{"formula": "Mg2HgZn2Te5", "sg": "I-4m2", "xc": "DFT-PBEsol", "directionally averaged hole effective mass (harmonic mean) [m0]": 0.239}
{"formula": "Ca2CoO3Br", "sg": "P4/nmm", "xc": "DFT-r2SCAN", "electron effective mass m* [m0]": 0.47}
{"formula": "CrNi3", "sg": "Pmmm", "xc": "DFT (LDA)", "D(E) averaged from about 0.2 eV below to about 0.2 eV above E_F [states/eV per atom]": 1.334, "mean Fermi speed [10⁵ m/s]": 2.414, "maximum local spin moment [μ_B]": 0.000}
{"formula": "Sr2OTe", "sg": "P4/nmm", "case": "at 8 GPa", "xc": "MGGAC", "directionally averaged hole effective mass (harmonic mean) [m0]": 0.731, "median ħω of optical transitions [eV]": 7.074}
{"formula": "Nb5 Ni1", "sg": "Cmmm", "case": "+2% uniaxial strain parallel to [001]", "xc": "MACE-MPA-0 (machine-learned potential)", "energy relative to the unstrained structure [meV/atom]": 3.043, "σ_uniaxial (tensile > 0) [GPa]": 2.814}
{"formula": "MgSnZn2O4", "sg": "Pmm2", "xc": "revM06", "calculated band-gap energy [eV]": 3.6}
{"formula": "Hf2 S2 Se4 W1", "sg": "P3m1", "case": "+2.4% uniaxial deformation along [11̄00], cell otherwise fixed", "xc": "r2SCAN+rVV10", "calculated band-gap energy [eV]": 0.0}
{"formula": "SbTiO3", "sg": "R3m", "xc": "MACE-MPA-0 (machine-learned potential)", "enthalpy of formation [eV/atom]": -2.1}
{"formula": "Cr1 Mo1 Ru6", "sg": "P6̄m2", "xc": "WC", "D(E) averaged from about 0.2 eV below to about 0.2 eV above E_F [states/eV per atom]": 1.074}
{"formula": "Cr1 Fe4 V5", "sg": "P4/mmm", "xc": "DFT-r2SCAN", "remark": "doubtful", "B_0 [GPa]": 111}
{"formula": "CaCdNb4O12", "sg": "C2/m", "xc": "PET-OMAD-S (machine-learned potential)", "cell volume per atom [Å³/atom]": 13}
{"formula": "As1 Ni1 Ti2", "sg": "P2₁/m", "xc": "MACE-MPA-0 (machine-learned potential)", "cell volume per atom [Å³/atom]": 15}
{"formula": "Co3 Ni5", "sg": "P4/mmm", "xc": "HSE12s", "calculated band-gap energy [eV]": 0.0}
{"formula": "C14H4S12", "sg": "P-1", "case": "+3% uniaxial strain along [010], other dimensions held", "xc": "HSE06+D3", "remark": "doubtful: the cells may differ in a second way, such as a distortion that only some of them made, so their differences needn't come from the stated change", "calculated band-gap energy [eV]": 2.1}
{"formula": "C2H7ClN4O5", "sg": "P21/c", "xc": "r2SCAN+D3(BJ)", "remark": "without LO-TO splitting", "maximum zone-center phonon frequency (no LO-TO splitting) [1/cm]": 3647}
{"formula": "Au1 Cu1 Pt1 Sc1", "sg": "Pmmm", "case": "+1.5% equibiaxial strain in (001)", "xc": "DFT-HSE06", "D(E) averaged from about 0.2 eV below to about 0.2 eV above E_F [states/eV per atom]": 0.416, "mean Fermi speed [10⁵ m/s]": 5.971}
{"formula": "Sr2MoO5", "sg": "I4mm", "xc": "DFT-HSE06", "electron effective mass m* [m0]": 6.06}
{"formula": "Mn1 Ni2 Sb1", "sg": "P4/mmm", "case": "in the MnNi₂As lattice", "xc": "DFT-r2SCAN", "net spin moment [μB/atom]": 0.0, "measured": "unstrained Mn1 Ni2 Sb1 (Fm-3m): saturation moment per atom 0.825 μB"}
{"formula": "Mo1 Re1 S6 Ti1", "sg": "Cm", "case": "+3.6% uniaxial deformation along [100], cell otherwise fixed", "xc": "r2SCAN+D3(BJ)", "calculated band-gap energy [eV]": 0.0}
{"formula": "Ba2 Pd1 Te1", "sg": "R3̄m", "xc": "DFT-r2SCAN", "electron effective mass m* [m0]": 0.29}
{"formula": "Ca1 Cu1 Fe1 Ge2", "sg": "I4̄m2", "xc": "DFT-PBEsol", "remark": "not the ground state", "calculated density [g/cm³]": 6.057, "mean nearest-neighbour distance [angstrom]": 2.536, "lattice parameter a [angstrom]": 4.047, "c [angstrom]": 10.20, "average of the 4 shortest interatomic distances from the Cu site [angstrom]": 2.386}
{"formula": "Co1 La1", "sg": "P6₃/mmc", "case": "+1% equibiaxial strain in (0001)", "xc": "PBEsol+SOC", "D(E) averaged from about 0.2 eV below to about 0.2 eV above E_F [states/eV per atom]": 0.690, "maximum local spin moment [μ_B]": 0.712, "largest single-atom μ_orb (magnitude) [μ_B]": 0.027}
{"formula": "Ge1 O3 Sn1", "sg": "R3̄", "case": "-1% uniaxial strain parallel to [112̄0]", "xc": "r2SCAN+rVV10", "cell volume per atom [Å³/atom]": 15}
{"formula": "Al1 Hf2 Mg1 Ni4", "sg": "P312", "xc": "GAM", "remark": "doubtful: it includes the strain energy of another functional's geometry", "enthalpy of formation [eV/atom]": -0.3}